Calculated properties

r²SCAN+rVV10 gives the reaction Si-O + H2 → Si-H + H-O of one molecule with one Si-O bond in B-doped silica glass with B/Si = 4/15 (simulated as Si30B8O72) (local environment of one typical 1.62 Å bond before the molecule approaches: 4 O around the attacked Si, 2 Si around the departing O, with a 136° bond angle at the latter) (remark: the glass is a bond-switching model) an atoms-in-molecules (AIM) charge on the Si undergoing attack of 3.27 e and a Bader charge on the leaving O atom of -1.63 e.
r²SCAN+rVV10 gives the reaction Si-N + HCl → Si-Cl + H-N of one molecule with one Si-N bond in Si2N2O (amorphous) (with the molecule beside the bond before reaction, for one typical 1.76 Å Si–N bond, attacked Si bonded to 1 O and 3 N, leaving N to 3 Si at 134° and 139° to the bond) (remark: a learned potential made the glass) an atoms-in-molecules (AIM) charge on the Si undergoing attack of 3.08 e, a Bader charge on the leaving N atom of -2.23 e, a QTAIM charge of the molecule's Cl atom of -0.67 e and a Bader charge on the transferred H atom of 0.56 e.
r²SCAN+rVV10 gives the reaction Si-O + CH3OH → Si-OCH3 + H-O of one molecule with one Si-O bond in Si36O75H6 model of amorphous SiO2 with a 1:6 OH-to-Si ratio (post-reaction structure for a 1.62 Å scissile bond chosen as representative, where the attacked silicon had 4 O ligands and the leaving oxygen bound 2 Si at 128° to the bond) (remark: the glass is a bond-switching model) an atoms-in-molecules (AIM) charge on the Si undergoing attack of 3.26 e, a Bader charge on the leaving O atom of -1.48 e, a QTAIM charge of the molecule's O atom of -1.40 e and a Bader charge on the transferred H atom of 0.66 e.
r²SCAN+rVV10 predicts that the reaction Si-C + CH3OH → Si-OCH3 + H-C of one molecule with one Si-C bond in amorphous SiOC (9 at.% C, no H, modeled as Si42C10O64) (once reacted, for a typical 1.92 Å bond whose attacked Si has 2 O and 2 C neighbours and whose leaving C has 4 Si neighbours at 100°, 110° and 113° to the bond) (remark: the glass is a bond-switching model) has an atoms-in-molecules (AIM) charge on the Si undergoing attack of 3.09 e, a Bader charge on the leaving C atom of -1.98 e, a QTAIM charge of the molecule's O atom of -1.38 e and a Bader charge on the transferred H atom of 0.06 e.
r²SCAN+rVV10 predicts that the reaction Si-O + NH3 → Si-NH2 + H-O of one molecule with one Si-O bond in a-SiO2 with a low mass density (at one 1.63 Å bond picked for a low transition state and for a low product, with the attacked Si bonded to 4 O, and the leaving O to 2 Si at an angle of 160° to the bond, at the transition state) (remark: the glass is a bond-switching model) has an atoms-in-molecules (AIM) charge on the Si undergoing attack of 3.22 e, a Bader charge on the leaving O atom of -1.54 e, a QTAIM charge of the molecule's N atom of -1.53 e and a Bader charge on the transferred H atom of 0.56 e.
r²SCAN+rVV10 gives the reaction Si-O + NH3 → Si-NH2 + H-O of one molecule with one Si-O bond in amorphous ZrSiO4 (at one 1.68 Å bond picked for a low product, with the attacked Si bonded to 4 O, and the leaving O to 1 Si and 2 Zr at angles of 101° and 129° to the bond, before the molecule comes) (remark: a learned potential made the glass) an atoms-in-molecules (AIM) charge on the Si undergoing attack of 3.23 e and a Bader charge on the leaving O atom of -1.49 e.
r²SCAN+rVV10 predicts that the reaction Si-C + HBr → Si-Br + H-C of one molecule with one Si-C bond in bridged organosilica glass (SiCOH) with 25% CH2 and 75% O bridges (simulated as Si32C16O48H32) (initial state with the molecule next to the bond, one site chosen for a low-lying TS, bond length 1.87 Å, attacked Si neighbors: 2 O + 2 C, leaving C neighbors: 2 H + 2 Si, angles to the bond: 109°, 110°, 111°) (remark: the glass is a bond-switching model) has an atoms-in-molecules (AIM) charge on the Si undergoing attack of 3.03 e, a Bader charge on the leaving C atom of -1.45 e, a QTAIM charge of the molecule's Br atom of -0.23 e and a Bader charge on the transferred H atom of 0.22 e.
r²SCAN+rVV10 predicts that the reaction Si-F + H2S → Si-SH + HF of one molecule with one Si-F bond in fluorosilicate glass (SiOF) with 7 atomic percent fluorine (model composition Si36F8O68) (at one 1.58 Å bond picked as typical, with the attacked Si bonded to F at 1.58, O at 1.61, O at 1.61 and O at 1.61 Å, and the leaving F to 1 Si, at the transition state) (remark: the glass is a bond-switching model) has an atoms-in-molecules (AIM) charge on the Si undergoing attack of 3.16 e, a Bader charge on the leaving F atom of -0.78 e, a QTAIM charge of the molecule's S atom of -0.39 e and a Bader charge on the transferred H atom of 0.42 e.